According to PBEsol on HSE06 geometries, an O vacancy with added H (charge +1; 1.0 Å into the amorphous InGaZnO4 from the interface; nearest its centre are H at 0.0 Å, In at 1.9 Å and In at 2.1 Å) in a stack of model 2 of an amorphous SiO₂ film on amorphous InGaZnO₄ (remark: atoms' shifts narrowly missed their lab check; one small model of the interface; includes a wider rearrangement of the stack) has a defect-induced initial-state O 1s CLS of a single atom at 3.4 Å from the centre of the defect of 0.98 eV, a defect-induced initial-state Ga 2p CLS of a single atom at 3.5 Å from the centre of the defect of 0.29 eV, a defect-induced initial-state Zn 2p CLS of a single atom at 3.5 Å from the centre of the defect of 0.24 eV and a defect-induced initial-state O 1s CLS of a single atom at 3.6 Å from the centre of the defect of 1.91 eV.